Crystal; Space group; Case; Functional; Remark; Result
Ge1 O4 Pd1; C2/m; substitutional nitrogen on the oxygen site, 4i Wyckoff site with reduced coordinates (0.39, 0, 0.14); r²SCAN+rVV10 with HSE06 band edges; -; "unpaired-spin count for q = +1 0.00; unpaired-spin count for q = 0 1; unpaired-spin count for q = -1 0.00"
As2 O5; P4_12_12; substitutional fluorine on the oxygen site, Wyck. 4a, frac. coords. 0.44 0.44 0; r²SCAN with HSE06 band edges; further charges may be stable; "unpaired-spin count for q = +1 0.00; unpaired-spin count for q = 0 1"